Computed values

amorphous InGaZnO4 quenched at 3 K/ps, O atom (bonded to 1 In, 1 Ga and 1 Zn; 3.63 Å from the defect) at interstitial H (charge -1; as H on metal; nearest metals Ga at 1.7 Å, Zn at 1.8 Å, Ga at 2.5 Å, In at 2.9 Å and In at 3.2 Å) by HSE06 on r2SCAN geometries (remark: such values missed their lab check; a learned potential made the glass; usually not the lowest form at this charge) → ¹⁷O quadrupole coupling C_Q (eQV_zz/h) -5.10 MHz